| Formula | Case | Theory | Remark | (+1/-1) charge transition level above the a-La$_{2}$O$_{3}$ VBM [eV] |
|---|---|---|---|---|
| oxygen-vacancy–fluorine complex near the interface of an amorphous La$_{2}$O$_{3}$ film on amorphous SiO$_{2}$ | depth in a-La$_{2}$O$_{3}$ = 1.8 Å, relative to interface 1 | HISS | one site in one model; the glass itself may hold the carrier; includes a wider rearrangement of the stack; the same calculation in HSE06 missed its lab check | 4.88 |